According to r2SCAN-L, an antimony atom occupying an arsenic lattice site in ordered ScP0.5As0.5 (space group P4/mmm) (1 in 8) has an average DOS within approximately ±0.4 eV of the Fermi level of 0.121 states/eV per atom.